{"formula": "TaVSe5", "sg": "Pm, #6", "xc": "HSE", "calculated E_g [eV]": 0.72}
{"formula": "SnSi2", "sg": "I4/mmm, #139", "xc": "MACE-MPA-0 (machine-learned potential)", "energy per atom referenced to the C2/m structure [meV atom⁻¹]": 275.6}